First-principles data

Compound, Symmetry, Case, Functional, Remark, Result
Rb2Zn3S4, Ibam, (112) surface, r2SCAN, -, surface energy 0.36 J/m2
Gd2Si, "I4/mcm, #140", -, r2SCAN, -, bulk modulus 65 GPa
In2SiTe6, "C2/c, #15", "(10-1) face, another cut of the same face", r2SCAN, may be polar, surface energy 0.13 J/m2
SnHg2Se4, "I-4, #82", -, DD-r²SCANH with spin-orbit coupling, -, excess of the least direct gap over the band gap by DD-r2SCANH 0.00 eV
BeZnSi2N4, "I-4, #82", -, evGW0, -, calculated band gap 5.65 eV
B20 RhSi, P213, -, r2SCAN, -, bulk modulus 246 GPa
Ga2TiMg, "P4/mmm, #123", -, r2SCAN, -, largest atomic moment 0.82 μB; magnetisation 0.00 T; size of the spin polarisation at Fermi level 0.00 %; lead of parallel spins over the best other order -18 meV per magnetic atom
NbS3-HP, -, -, r²SCAN+rVV10, -, shear modulus 31 GPa; Young's modulus 75 GPa
zinc-blende CdTe, F-43m, (100) surface, r2SCAN, -, surface energy 0.35 J/m2
W5Nb2Ta5, "C2/m, #12", -, r2SCAN, -, energy of formation -0.06 eV/atom
Be7Cd24HgO32, "Cm, #8", -, HSE06, -, calculated band gap with spin-orbit coupling 1.62 eV; density 6.65 g/cm³; energy above competing phases 87 meV/atom
Ru6Nb7B8, "P6/m, #175", (10-10) face, r2SCAN, -, surface energy 3.15 J/m2
ReIn36Te18Se17, "P3m1, #156", -, r²SCAN+rVV10, -, energy of formation -0.45 eV/atom
Li2Tl2GeTe4, Fmm2, -, r²SCAN+rVV10, -, density 6.39 g/cm³; energy above competing phases 21 meV/atom; cohesive energy 2.98 eV/atom
Sb3PTe6, "P2_1/m, #11", -, HSE06+D3, -, energy of formation 0.01 eV/atom
Cd2MgTe2S, "Imm2, #44", -, HSE06, -, calculated least direct gap 1.94 eV; calculated band gap with spin-orbit coupling 1.78 eV